formula & space group & case & theory & remark & result \\
\hline
PbF₄ & Fdd2 & on the lattice of ZrF4 & DFT-PBEsol & - & lowest q = 0 optical phonon frequency ν_opt (minus sign if imaginary) 15.75 cm^-1; mean clamped-ion dielectric constant 2.909; directionally averaged long-wavelength refractive index 1.706 \\
Ba₄Pt₂ZnCuSb₄ & Imm2 & - & DFT-PBEsol & - & volume 28.9 Å^3/atom \\
Nb3In & Pm-3n & - & MS-B86bl & - & N(E) within ~0.2 eV of E_F 1.511 states/eV per atom \\
Ba₂RhVO₆ & Fm3̄m & - & DFT (LDA) & - & lowest q = 0 optical phonon frequency ν_opt (minus sign if imaginary) 138.3 cm^-1 \\
In₄AuCu & I422 & - & DFT-PBEsol & - & E_form -0.10 eV per atom \\
ZnTiO3 & P-1 & +2% biaxial strain in the (001) plane, other dimensions held & DFT (r2SCAN) & without LO-TO splitting & highest-frequency Γ mode without LO–TO splitting 841 cm^-1 \\
Ra₂Be₄AsP₃ & Amm2 & - & hybrid DFT (HSE06) & - & calculated band-gap energy 0.96 eV \\
HfMn₂S₆ & P3̄m1 & - & rVV10 & - & bulk elastic modulus 39 GPa \\
RuS₂ & P4₂/mnm & - & WC & - & lowest q = 0 optical phonon frequency ν_opt (minus sign if imaginary) -70.71 cm^-1 \\
YScAlN₃ & P3m1 & -1% uniaxial strain along [0001] & PET-OMat-S (machine-learned potential) & - & lattice thermal conductivity (κ_xx + κ_yy + κ_zz)/3 at 300 K 6.979 W m⁻¹ K⁻¹; in-plane (⊥ c) lattice thermal conductivity at 300 K 6.832 W m⁻¹ K⁻¹; c-axis phonon thermal conductivity κ_ph at T = 300 K 7.274 W m⁻¹ K⁻¹; direction-averaged lattice contribution to the thermal conductivity at 300 K with every element isotopically pure 6.980 W m⁻¹ K⁻¹ \\
Mg3ZnO4 & Pmmm & -2.4% biaxial strain in the (001) plane & r²SCANh & - & calculated lowest direct bandgap 5.481 eV \\
Rb₃NaAuICl₂ & Pm & +0.75% shear strain between [100] and [010] & DSH+SOC & - & calculated lowest direct bandgap 4.802 eV \\